Calculated properties

| Formula | Symmetry | System | Method | Remark | Electron band mass [m_e] |
|---|---|---|---|---|---|
| In7P5As2 | I-4m2, tetragonal | - | r²SCAN | - | 0.05 |
| Mg2ZrPbO6 | R3, rhombohedral | (0001) in-plane biaxial strain of +3%, no out-of-plane cell relaxation | HSE06 | - | 0.53 |
| ScNaS2O8 | C2/m | - | r²SCAN | doubtful | 2.54 |
| Cs2Ca2PAs | P4mm | - | LDA | - | 0.22 |
| vacancy-ordered double perovskite Rb2PtCl6 | Fm-3m | - | MS-PBEl | - | 0.79 |
| C18H12N4 | P-1, triclinic | under biaxial strain of -1.5% in the (001) plane | HSE06+D3 | - | 1.63 |
| C8H8OS2 | P-1, triclinic | under biaxial strain of +1% in the (001) plane | HISS | - | 3.98 |
| 3R-Lu2CCl2 | - | pressure: 2 GPa | r2SCAN+D3(BJ) | doubtful | 0.49 |
| C5H5NO | P4_12_12, tetragonal | pressure: 4 GPa | HSE06+D3 | doubtful | 2.29 |
| ordered Cs1.5Rb0.5S | P-4m2, tetragonal | - | r²SCAN | - | 0.36 |
| BeCdSnO4 | P-42_1m, tetragonal | - | r²SCAN | - | 0.19 |
| CaGe4O9 | C2, monoclinic | - | r²SCAN | - | 0.36 |
| YAl5B2N8 | P3m1, trigonal | - | PBEsol | - | 0.58 |
| Sr2CoH5 | I4mm | - | LDA | doubtful | 0.86 |
| zircon-type YbAsO4 | - | - | PBEsol | - | 0.41 |
| C8H6Cl4 | P-1, triclinic | - | r2SCAN+D4 | doubtful | 2.60 |